DFT results

Formula; Symmetry; System; Theory; Remark; ²⁷Al quadrupolar coupling constant [MHz]; N↑ − N↓ in the atom's Voronoi cell [electrons]
sapphire (aluminium oxide); -; silicon on the aluminum site adjacent to interstitial hydrogen (Si_Al–H_i), charge +1, spin 1/2, about C1 symmetry, nucleus: Al with 6 O at 1.87 to 2.00 Å and 1 H at 1.91 Å, 1.91 Å from the atom with the most spin; PBEsol on HSE06 geometries; this charge is never the stable one; -1.18; 0.009
wurtzite aluminium nitride; P63mc, #186; aluminum monovacancy (V_Al), charge -2, spin 1/2, about Cs symmetry, nucleus: Al with 4 N at 1.80 to 1.93 Å, 3.76 Å from the atom with the most spin, mean of 4 alike; PBEsol on HSE06 geometries; -; -8.76; 0.001